Simulation summary

At the r2SCAN level, the (100) surface of Zr3P (space group P42/n) (ending in Zr over P) shows a tensile surface stress averaged over directions of 2.4 N/m. According to HSE06, substitutional Al on the Zr site in monoclinic HZO (space group Pc) (an ordered alloy) has a transition level above valence band (0/-1) of 1.02 eV and a transition level below conduction band (0/-1) of 4.56 eV. At the r2SCAN level, orthorhombic LiSiB6(110) surface (space group Cmce) (B termination above B and LiSiB4) shows a tensile surface stress averaged over directions of 0.3 N/m. According to HSE06, substitutional Mn on the Ca site in monoclinic Ca5SeS4 (space group C2/m) (site 4i at 0.4 0 0.6) has a transition level above valence band (+1/0) of 0.31 eV and a transition level below conduction band (+1/0) of 2.93 eV. At the r2SCAN+U level, monoclinic Co(VO)2(PO4)2(010) surface (space group P21/c) (P termination above CoO4, from the bulk band edges) shows an ionization potential of 6.39 eV. At the r2SCAN level, tetragonal intermetallic Mn4Co5Ga(001) surface (space group P4/mmm) (Co termination above Mn, Co, Mn, Co, Mn, Co and Mn) shows a work function of 3.97 eV. At the HSE06 level, a random alloy of V0.875Ge0.125O2 (space group Pmma) (remark: The cell didn't keep the structure that is given, since the atoms of one kind of site moved 0.10 Å together, so its values are those of a distorted form) shows a calculated band gap of 1.95 eV. According to HSE06, H hopping between interstitial positions in calcium fluoride (fluorite-type, +1 charge state) (remark: this method missed its lab check) has a migration barrier (in all three dimensions) of 0.52 eV. According to r2SCAN, cubic CmPt2(100) surface (space group Fd-3m) (2 Pt termination above Cm) has a work function of 4.39 eV. At the HSE06 level, Cd on In's site next to a vacancy of In in zinc-blende InP (space group F-43m) (remark: Cd_In–v_In(0) can rearrange into a lower defect; the host may rearrange around Cd_In–v_In(0); Cd_In–v_In can rearrange into a lower defect) shows a transition level above valence band (0/-3) of 1.23 eV and a transition level below conduction band (0/-3) of 0.12 eV. At the r2SCAN level, a dilute solid solution of silicon in 211 MAX phase chromium aluminum carbide (remark: it replaces Al; with a chemical potential of -0.51 eV for the replaced atom) shows a heat of solution from its element of -0.32 eV. According to DD-RSH-CAM, a N-on-Zn antisite in wurtzite-derived zinc silicon nitride has a transition level above valence band (+2/+1) of 1.27 eV, a transition level below conduction band (+2/+1) of 4.22 eV, a transition level above valence band (+1/0) of 2.29 eV, a transition level below conduction band (+1/0) of 3.20 eV, a transition level above valence band (0/-1) of 2.67 eV and a transition level below conduction band (0/-1) of 2.82 eV. At the r2SCAN level, the (101) face of tetragonal CaRu2Ge2 (calcium ruthenium germanide) (space group I4/mmm) (half a plane of Ca termination above Ru) shows a surface energy of 1.88 J/m². At the HSE06 level, tetragonal Ba3GeO(101) surface (space group I4/mcm) (half a plane of BaGe termination above Ba, from the bulk band edges) shows an electron affinity of 1.73 eV. At the r2SCAN level, the (111) face of monoclinic LaV3O9 (lanthanum vanadium oxide) (space group P21/m) (half a plane of O termination above half a plane of O, half a plane of O and O, from the bulk band edges) shows an ionization potential of 8.31 eV. According to r2SCAN with HSE06 band edges, interstitial H in sodalite-type tetracalcium trialuminate has a transition level above valence band (+1/0) of 3.76 eV and a transition level below conduction band (+1/0) of 1.81 eV. At the HSE06 level, Ho on Cu's site in Cu2ZnGeSe2S2 (space group Pmn21) (remark: further charges may be stable; 4f levels left out) shows a transition level above valence band (+2/0) of 1.10 eV and a transition level below conduction band (+2/0) of 0.35 eV. At the r2SCAN with HSE06 band edges level, interstitial Ca in BaCa(CO3)2 (space group P21/m) (remark: further charges may be stable) shows a zero phonon line (hole capture at charge +1) of 3.53 eV, a relaxation energy (hole capture at charge +1) of 2.26 eV, an emission peak if radiative (hole capture at charge +1) of 1.27 eV and an emission width at 300 K (hole capture at charge +1) of 1.09 eV. At the r2SCAN with HSE06 band edges level, substitutional Sn on the Te site in α-tellurium dioxide (in the growth that favours it most) (remark: further charges may be stable) shows a formation energy with Fermi level in mid gap of 2.27 eV. At the r2SCAN level, the (0001) face of hexagonal MgCo6P4 (magnesium cobalt phosphide) (space group P-6m2) (MgCo3P termination above Co3P3) shows a work function of 4.35 eV. According to r2SCAN+rVV10 with HSE06 band edges, Zn on In's site in AgMg2InSe4 (space group I-42m) (in the growth that favours it most) has a formation energy with Fermi level in mid gap of 0.56 eV. At the r2SCAN level, the (100) surface of YAlO3 (space group Pnma) (ending in 2 O over Y, from the bulk band edges) shows an electron affinity of 0.79 eV. At the r2SCAN with HSE06 band edges level, substitutional S on the O site in orthorhombic BaTe2O6 (space group Cmcm) (site 4c at 0 0.73 0.25, in the growth that favours it most) (remark: further charges may be stable) shows a formation energy with Fermi level at valence band top (charge +2) of 2.96 eV, a formation energy with Fermi level at valence band top (charge +1) of 3.89 eV and a formation energy with Fermi level at valence band top (charge 0) of 4.91 eV. According to r2SCAN, rhombohedral cesium hexafluorobromate(11-20) surface (space group R-3) (F termination above F and F) has a surface energy of 0.09 J/m². At the r2SCAN with HSE06 band edges level, Pb on Bi's site in CaBi2O4 (space group C2/m) shows a transition level above valence band (0/-1) of 1.18 eV and a transition level below conduction band (0/-1) of 1.73 eV. At the r2SCAN+rVV10 level, the (11-1) surface of Y5GaS9 (space group P-1) (ending in Y5S9 over 2 Ga, from the bulk band edges) shows an electron affinity of 3.60 eV. According to HSE06, the (1110) surface of Cd5TeS4 (space group I-4m2) (ending in Cd5TeS4 over Cd5TeS4, from the bulk band edges) has an electron affinity of 4.53 eV. According to r2SCAN+rVV10, the (10-10) face of trigonal CdZnTe2 (cadmium zinc telluride) (space group P3m1) (ZnTe termination above CdTe, from the bulk band edges) has an electron affinity of 4.18 eV. At the r2SCAN level, monoclinic OsSbS(010) surface (space group P21/c) (SbS termination above Os, from the bulk band edges) shows an ionization potential of 5.21 eV. At the r2SCAN+U level, the (001) face of orthorhombic CaFeGaO4 (calcium iron gallium oxide) (space group Cmcm) (half a plane of CaO2 termination above FeGaO2, CaO2, FeGaO2, CaO2, FeGaO2, CaO2 and FeGaO2) shows an outer atoms move out from slab middle (O) of -0.60 Å and an outer atoms move out from slab middle (Ca) of -0.10 Å. At the HSE06 level, the complex formed by substitutional N on the O site and substitutional Ta on the Zr site in monoclinic zirconium dioxide (space group P21/c) (remark: N_O–Ta_Zr(+6) may not be converged) shows a metastable transition level above valence band (+7/+6) of 0.20 eV and a metastable transition level below conduction band (+7/+6) of 5.00 eV. At the r2SCAN with HSE06 band edges level, substitutional La on the Sr site in triclinic Sr4Hf3SnO12 (strontium hafnium tin oxide) (space group P-1) (site 2i at 0.5 0.03 0.25) shows a unpaired electrons (charge +1) of 0.00, a unpaired electrons (charge 0) of 1 and a unpaired electrons (charge -1) of 0.00.